Calculated properties

Tc<sub>2</sub>RaP<sub>2</sub> (I4/mmm) | r2SCAN | colour CIELAB (L*): 69 | colour CIELAB (a*): 7 | colour CIELAB (b*): 11 | colour CIELAB (C*): 13
SnInMgY (Pmmm) | r2SCAN | plasma frequency: 5.80 eV | rms Fermi velocity: 8.58 ×10⁵ m/s | resistivity times mean free path: 13.2 ×10⁻¹⁶ Ω m² | lowest plasma frequency: 5.64 eV | highest plasma frequency: 6.02 eV | resistivity times mean free path along best axis: 12.2 ×10⁻¹⁶ Ω m²
MgCeNaCl<sub>6</sub> (P-31c) | r²SCAN+U shifted to the HSE06 gap | refractive index at 589 nm (across c): 1.64 | refractive index at 589 nm (along c): 1.61
Zn<sub>3</sub>Ni<sub>7</sub> (C2/m) | r2SCAN | volume: 11.1 Å³ per atom
In<sub>5</sub>AgPd<sub>2</sub>Ca<sub>2</sub> (P4/mbm) | r2SCAN | electrons per atom (filled shells, Pd 4d): 9.4 | band centre from the Fermi level (filled shells, Pd 4d): -3.21 eV | electrons per atom (filled shells, Ag 4d): 9.8 | band centre from the Fermi level (filled shells, Ag 4d): -4.84 eV | electrons per atom (filled shells, In 5s): 1.2 | band centre from the Fermi level (filled shells, In 5s): -5.65 eV
Rb3Fe2Se4 (Pnma) | r²SCAN+rVV10 shifted to the HSE06 gap | refractive index at long wavelengths: 2.17 | electronic permittivity: 4.72 | refractive index at 589 nm: 2.38 | birefringence at long wavelengths: 0.239 | birefringence at 589 nm: 0.413 | onset of direct absorption at 1 per μm: 2.52 eV
Ru<sub>2</sub>LaSb<sub>2</sub> (P4/nmm) | r2SCAN | states at the Fermi level per eV per atom of its element (La 5d): 0.64 | states at the Fermi level per eV per atom of its element (La 4f): 0.097 | states at the Fermi level per eV per atom of its element (Ru 4d): 0.69 | states at the Fermi level per eV per atom of its element (Sb 5s): 0.045 | states at the Fermi level per eV per atom of its element (Sb 5p): 0.29
ZnTi<sub>6</sub>C<sub>4</sub> (Cmcm) | r2SCAN | absorption of a small sphere in water (400 to 700 nm): 13 μm²/μm³ | absorption of a small sphere in water (700 to 1350 nm): 6.2 μm²/μm³
MgGe<sub>3</sub>Br<sub>8</sub> (R-3m) | r²SCAN+rVV10 | electron mass (in the ab plane): 0.33 m_e | electron mass (along c): 3.3 m_e
Bi<sub>2</sub>Sn<sub>2</sub>Sr (P2<sub>1</sub>/m) | r²SCAN+rVV10 | interband ε2 (0.5 eV): 61 | interband ε2 (0.75 eV): 61 | interband ε2 (1 eV): 55 | interband ε2 (1.25 eV): 48 | interband ε2 (1.5 eV): 42 | interband ε2 (2 eV): 26
VCaLi<sub>3</sub>N<sub>3</sub> (R-3) | r2SCAN | volume: 11.3 Å³ per atom
Sn<sub>2</sub>Pt<sub>2</sub>Ba (P4/nmm) | r2SCAN | mean Bader basin volume (Ba): 25.4 Å³ | mean Bader basin volume (Pt): 26.8 Å³ | mean Bader basin volume (Sn): 21.2 Å³
Ba2Mg12Ga7 (P-3) | r2SCAN | nearest neighbours (Mg–Ga): 2.79 Å | nearest neighbours (Ba–Ga): 3.52 Å
InAu<sub>5</sub>Mg<sub>4</sub> (P4/mmm) | r2SCAN | mean Bader basin volume (Mg): 5.7 Å³ | mean Bader basin volume (Au): 27.9 Å³ | mean Bader basin volume (In): 18.2 Å³
Ir<sub>2</sub>RhHf<sub>3</sub> (P4/mmm) | r2SCAN | field gradient Vzz (Rh): -2.99 ×10²¹ V/m² | field gradient's asymmetry (Rh): 0.00
AgPd<sub>5</sub>Y<sub>3</sub> (P6<sub>3</sub>/mcm) | r2SCAN | formation energy: -0.78 eV per atom
U<sub>2</sub>CaO<sub>6</sub> (Immm) | r²SCAN+U | formation energy: -3.54 eV per atom
FrLi$_{2}$I$_{3}$ (No. 115) | r²SCAN + spin-orbit coupling | valence spin splitting: 9 meV | valence spin splitting coefficient α: 0.14 eV Å | conduction spin splitting: 0.00 meV
Pd<sub>5</sub>GeP (P4/mmm) | r2SCAN | bulk modulus: 176 GPa
WCu<sub>2</sub>Te<sub>4</sub> (I-42m) | r²SCAN+rVV10 | electrons per atom (filled shells, Cu 3d): 9.7 | band centre from the valence band top (filled shells, Cu 3d): -2.97 eV | electrons per atom (filled shells, W 5d): 5.1 | band centre from the valence band top (filled shells, W 5d): -2.96 eV | electrons per atom (filled shells, Te 5s): 1.8 | band centre from the valence band top (filled shells, Te 5s): -11.34 eV
Al<sub>5</sub>Ag<sub>6</sub> (Cm) | r2SCAN (remark: metallic, and in good metals electrons carry most of the heat) | bulk over shear modulus: 3.36 | longitudinal sound speed: 4.46 km/s | transverse sound speed: 2.06 km/s | mean sound speed: 2.32 km/s | Debye temperature: 271 K | minimum lattice thermal conductivity: 0.74 W/(m K)
BaAg2Sn2 (C2/m) | r2SCAN | absorption of a small sphere in water (400 to 700 nm): 19 μm²/μm³ | absorption of a small sphere in water (700 to 1350 nm): 10 μm²/μm³
Ga<sub>4</sub>Cu<sub>2</sub>YCa (Amm2) | r2SCAN | field gradient Vzz (Ca): 1.03 ×10²¹ V/m² | field gradient's asymmetry (Ca): 0.18 | quadrupole coupling size (Ca): 1.01 MHz | highest NQR line (Ca): 0.216 MHz | field gradient Vzz (Y): 3.26 ×10²¹ V/m² | field gradient's asymmetry (Y): 0.33
CsRbPaO4 (I4mm) | r2SCAN | plasma frequency: 1.10 eV | rms Fermi velocity: 2.06 ×10⁵ m/s | resistivity times mean free path: 90.4 ×10⁻¹⁶ Ω m² | lowest plasma frequency: 0.05 eV | highest plasma frequency: 1.35 eV | resistivity times mean free path along best axis: 60.3 ×10⁻¹⁶ Ω m²